| compound | symmetry | method | result |
|---|---|---|---|
| SnSb$_{11}$ | P3m1, #156 | r²SCAN+rVV10 | unscreened plasma energy of free electrons 3.06 eV; least unscreened plasma energy over polarisations 2.69 eV; lowest plasmon 15.34 eV; plasmonic quality −ε1/ε2 at 633 nm 0.26; sunlight absorbed by an opaque piece 29 %; daylight through a 10 nm film 8 % |
| Mg$_4$IrPt$_3$ | P4/mmm, #123 | r2SCAN meta-GGA | unscreened plasma energy of free electrons 5.39 eV; lowest plasmon 15.88 eV; plasmonic quality −ε1/ε2 at 633 nm 0.84; sunlight absorbed by an opaque piece 28 %; daylight through a 10 nm film 29 %; width of hyperbolic range 0.00 eV |
| Ti$_4$TaN$_4$ | I4/m, #87 | r2SCAN meta-GGA | unscreened plasma energy of free electrons 3.45 eV; least unscreened plasma energy over polarisations 2.83 eV; lowest plasmon 15.93 eV; plasmonic quality −ε1/ε2 at 633 nm 0.36; sunlight absorbed by an opaque piece 37 %; daylight through a 10 nm film 20 % |
| MgRh$_2$B$_2$ | Fddd, #70 | r2SCAN meta-GGA | unscreened plasma energy of free electrons 1.77 eV; least unscreened plasma energy over polarisations 1.03 eV; lowest plasmon 15.26 eV; sunlight absorbed by an opaque piece 50 %; daylight through a 10 nm film 28 %; width of hyperbolic range 0.21 eV |